At the transition-state theory on rev-vdW-DF2//r2SCAN+rVV10 (no better than guessing on published processes) level, the initial uptake of bis(ethylcyclopentadienyl)ruthenium after the inhibitor trimethylamine (100 Pa; a layer with a one-molecule gap in each cell wherever it stays) on Ru(0001) (bare) versus SiOCH, represented by methylated amorphous SiO2 with 2.8 Si–CH3 and 1.4 OH per nm² (precursor at 10 Pa) (remark: this method missed its lab check on sticking probabilities; first steps on ideal surfaces, not a film's selectivity; one patch of a glass that a learned potential made; the slab may have a lower form; this approach missed its lab check on selectivity; uptake on Ru(0001) may be too high; uptake on SiOCH may be too high) shows a log10 of the relative uptake rate on Ru(0001) versus SiOCH at 250 °C of 17.3 and a log10 of the relative uptake rate on Ru(0001) versus SiOCH at 350 °C of 14.0.